Calculated properties

Compound & Case & Method & Remark & ¹⁷O quadrupole coupling C_Q (eQV_zz/h) [MHz] \\
\hline
amorphous indium gallium zinc oxide with an atomic ratio of In:Ga:Zn = 2:3:1 & O atom (bonded to 4 In; 3.06 Å from the defect) at an O vacancy holding one H (charge +1; as H on metal; the missing O was bonded to 1 In, 2 Ga and 1 Zn; nearest metals Ga at 1.8 Å, Zn at 2.2 Å, In at 2.4 Å, Ga at 3.1 Å and Zn at 3.5 Å) & LAK on r2SCAN geometries & such values missed their lab check; a learned potential made the glass; includes a lasting rearrangement of the glass & 1.16 \\